DFT results

Compound, Symmetry, Functional, Remark, Energy of mixing from Nb4Au3 and V4Au3 in the P6/mmm structure [meV/atom]
intermetallic Nb3VAu3, #187, DFT-PBEsol, not the ground state; doubtful: two programs disagree under PBEsol, 49.81